First-principles data

crystal & case & method & remark & out-of-plane electric field Ez inside the film (negative if antiparallel to P) [MV/cm] \\
\hline
short-circuited Pt/PbTiO₃/Pt heterostructure (tetragonal P4mm film, all layers (001)-oriented) & 17 cation planes thick, ending in TiO2, fcc Pt strained to fit the film, abrupt single-domain model, with Hf in place of all the outermost cations at its top interface, polarized away from the top interface & LDA on r²SCAN+rVV10 geometries & not checked against measurements; a band edge may be pinned at the Fermi level & -0.3 \\